formula	space group	theory	remark	total magnetic moment per atom [μB/atom]
Cu7Ag2	I4/mmm, no. 139	LDA	-	0.00
Dy2Rh2In	Immm, no. 71	r²SCAN	4f moments left out	0.00
LiNbTeO6	R3, no. 146	r²SCAN	-	0.00
Li2In2SiS6	Cc	r²SCAN	-	0.00
SrInN	P4/nmm, no. 129	r²SCAN	-	0.00
BeP2 (beryllium diphosphide)	C2/c, no. 15	r²SCAN	-	0.00
NaSr15Co8Nb8O48	F-43m, no. 216	r²SCAN+U	-	0.00
BaSrTa2O7	Cmcm, no. 63	r²SCAN+rVV10	-	0.00